First-principles data

ScSiTe3 (R-3), temperature: 300; Boltzmann equation in PET-OMat, on a structure that the potential relaxed and DFT didn't; MLIP-BTE ⟨κ_lat⟩ at 300 K: 3.88 W/m-K; isotopically pure mean κL at 300 K (MLIP, BTE): 3.96 W/m-K; average phonon linewidth as a percentage of frequency at 300 K from a BTE calculation with a machine learning potential (MLP): 1.35 %; wave-like tunneling fraction of κL at 300 K from the Boltzmann transport equation with a machine learning potential: 2.02 %; proportion of heat-carrying phonon scattering due to 4-phonon interactions at 300 K (Peierls-Boltzmann equation, machine-learning force field): 6.7 %; thermal-conductivity-weighted median phonon mean free path at 300 K from the BTE with a machine-learning interatomic potential: 68.4 nm
rock salt MgS (Fm-3m), temperature: 300; Boltzmann equation in PET-MAD, on a structure that the potential relaxed and DFT didn't; MLIP-BTE ⟨κ_lat⟩ at 300 K: 17.77 W/m-K; BTE-calculated κ_latt in the direction of easiest heat flow at 300 K (ML interatomic potential): 17.77 W/m-K; κL along the lowest-κ direction at 300 K (MLIP, BTE): 17.77 W/m-K; max/min LTC anisotropy at 300 K (MLIP-BTE): 1.00; isotopically pure mean κL at 300 K (MLIP, BTE): 18.72 W/m-K; average phonon linewidth as a percentage of frequency at 300 K from a BTE calculation with a machine learning potential (MLP): 1.31 %
Cu2GeO4 (I41/amd), temperature: 300; Boltzmann equation in PET-OMat, on a structure that the potential relaxed and DFT didn't; MLIP-BTE ⟨κ_lat⟩ at 300 K: 13.72 W/m-K; BTE-calculated κ_latt in the direction of easiest heat flow at 300 K (ML interatomic potential): 18.79 W/m-K; κL along the lowest-κ direction at 300 K (MLIP, BTE): 3.56 W/m-K; max/min LTC anisotropy at 300 K (MLIP-BTE): 5.28; isotopically pure mean κL at 300 K (MLIP, BTE): 13.95 W/m-K; average phonon linewidth as a percentage of frequency at 300 K from a BTE calculation with a machine learning potential (MLP): 1.30 %
LuAlSe₃ (R3m), temperature: 300; Boltzmann equation in PET-MAD, on a structure that the potential relaxed and DFT didn't; MLIP-BTE ⟨κ_lat⟩ at 300 K: 10.71 W/m-K; BTE-calculated κ_latt in the direction of easiest heat flow at 300 K (ML interatomic potential): 14.99 W/m-K; κL along the lowest-κ direction at 300 K (MLIP, BTE): 2.15 W/m-K; max/min LTC anisotropy at 300 K (MLIP-BTE): 6.98; isotopically pure mean κL at 300 K (MLIP, BTE): 11.16 W/m-K; average phonon linewidth as a percentage of frequency at 300 K from a BTE calculation with a machine learning potential (MLP): 0.70 %